## Li4Na2HgPb [P4/mmm], +1.6% biaxial strain in the (001) plane
WC results
density of states within about 0.2 eV of the Fermi level: 0.419 states/eV per atom

## AuPtCs2O6 [Fm-3m, cubic], pressure: 15 GPa
r2SCAN results
density of states within about 0.2 eV of the Fermi level: 0.966 states/eV per atom

## tin monocarbide (SnC) [Pnnm, orthorhombic]
rSCAN results
density of states within about 0.2 eV of the Fermi level: 0.081 states/eV per atom

## Co2Fe [R3m, rhombohedral], (10-10) in-plane biaxial strain of +1.5%
vdW-DF2 results
density of states within about 0.2 eV of the Fermi level: 1.011 states/eV per atom
spin polarisation near the Fermi level: -47.17 %
largest spin moment on one atom: 2.721 μB

## Sn [Ia-3]
LDA (VWN) results
density of states within about 0.2 eV of the Fermi level: 0.310 states/eV per atom

## CGeSi4 [Imm2, orthorhombic], ε_[100] = -1.5%, uniaxial
GFN1-xTB (tight binding) results
density of states within about 0.2 eV of the Fermi level: 0.048 states/eV per atom
energy relative to the unstrained cell: 2.135 meV/atom
uniaxial stress, positive in tension: -2.440 GPa

## zirconium(IV) telluride (ZrTe2) [P-3m1, trigonal], (0001) in-plane biaxial strain of +2.25%
LDA results
density of states within about 0.2 eV of the Fermi level: 0.317 states/eV per atom
mean Fermi velocity: 4.912 10⁵ m/s
energy relative to the unstrained cell: 7.752 meV/atom
mean in-plane stress, positive in tension: 1.934 GPa

## PtRu3 [P-6m2, hexagonal], (0001) in-plane biaxial strain of -1%
revPBE results
density of states within about 0.2 eV of the Fermi level: 1.039 states/eV per atom

## Sn4Ni4AuAg [Pm, monoclinic], ε_[010] = -2.4%, uniaxial
LDA results
density of states within about 0.2 eV of the Fermi level: 0.351 states/eV per atom
energy relative to the unstrained cell: 3.488 meV/atom
uniaxial stress, positive in tension: -2.974 GPa

## VN [P63/mmc], -3% biaxial strain in the (0001) plane
rSCAN results
density of states within about 0.2 eV of the Fermi level: 0.329 states/eV per atom
mean Fermi velocity: 3.317 10⁵ m/s

## Ni5Fe [P-3m1, trigonal], pressure: 8 GPa
WC results
density of states within about 0.2 eV of the Fermi level: 1.327 states/eV per atom
spin polarisation near the Fermi level: -73.76 %
largest spin moment on one atom: 2.557 μB

## FeMnAs [P-62m, hexagonal], (10-10)-plane biaxial strain: +3%, cell clamped out of plane
PBE results
density of states within about 0.2 eV of the Fermi level: 0.461 states/eV per atom
spin polarisation near the Fermi level: 4.05 %
largest spin moment on one atom: 3.126 μB
energy relative to the unstrained cell: 24.12 meV/atom
mean in-plane stress, positive in tension: 9.033 GPa
lab value: unstrained FeMnAs (P4/nmm): ordered moment = 3.6 μB (for Mn, neutron diffraction)

## HfTa2C3 [I4/mmm, tetragonal], in the Ta2NbC3 lattice
rSCAN results
density of states within about 0.2 eV of the Fermi level: 0.263 states/eV per atom

## Ru2CaPAs [I4mm, tetragonal], in the CaFe2PAs lattice
LDA results
density of states within about 0.2 eV of the Fermi level: 0.431 states/eV per atom

## C15 Pt2Na
PBE results
remark: doubtful
density of states within about 0.2 eV of the Fermi level: 0.419 states/eV per atom

## SnCuO2 [Pm, monoclinic]
r2SCAN results
density of states within about 0.2 eV of the Fermi level: 0.261 states/eV per atom
mean Fermi velocity: 3.994 10⁵ m/s

## PtTaSe2Te2 [Pm, monoclinic]
PBE results
density of states within about 0.2 eV of the Fermi level: 0.582 states/eV per atom

## MoNb2ZrN4 [P2/m, monoclinic], ε_[010] = +0.8%, uniaxial
PBEsol results
density of states within about 0.2 eV of the Fermi level: 0.290 states/eV per atom
energy relative to the unstrained cell: 0.779 meV/atom
uniaxial stress, positive in tension: 2.965 GPa

## HfTaS2Se2 [P3m1]
PBE+rVV10L results
density of states within about 0.2 eV of the Fermi level: 0.378 states/eV per atom

## Sr2ZrRuO6 [I4/m], +0.8% uniaxial strain along [001]
PBEsol results
density of states within about 0.2 eV of the Fermi level: 0.261 states/eV per atom
spin polarisation near the Fermi level: -94.89 %
largest spin moment on one atom: 1.062 μB
energy relative to the unstrained cell: 0.807 meV/atom
uniaxial stress, positive in tension: 2.436 GPa

## InPt2YP [P4/nmm, tetragonal], pressure: 15 GPa
LAK results
density of states within about 0.2 eV of the Fermi level: 0.441 states/eV per atom

## Ni3PtGeSi3 [Pm, monoclinic], (001) in-plane biaxial strain of +1.5%
PBE results
density of states within about 0.2 eV of the Fermi level: 0.285 states/eV per atom
energy relative to the unstrained cell: 4.533 meV/atom
mean in-plane stress, positive in tension: 3.459 GPa

## NbV2N3 [P-6, hexagonal]
PBEsol+SOC results
density of states within about 0.2 eV of the Fermi level: 0.293 states/eV per atom

## Fe2SrP2 [I4/mmm, tetragonal]
LDA results
density of states within about 0.2 eV of the Fermi level: 0.470 states/eV per atom